Q: What does PBEsol ΔSCF on r2SCAN+rVV10 geometries give for a surface Hf atom (bonded to 6 O, and to Cl of the adsorbate; 1.9 Å below the adsorbate-free surface's top heavy atom; one of 3 alike) beside reacted GeCl4 (split into Cl3Ge (on Hf and O) and Cl (on Hf)) on hydroxylated monoclinic HfO2(-111) surface (2.3 terminal OH/nm², 2.3 bridging OH/nm²) (surface coverage 0.76 nm⁻²) (remark: its lab check passed, but had no case like this; its calibration, in a metal, may not carry over; other products may be lower; less sure for a transition metal in a compound)?
A: The E_B(Hf 4f7/2) (adsorbate-free surface E_vac = 0, calibrated to one experimental line) is 21.04 eV.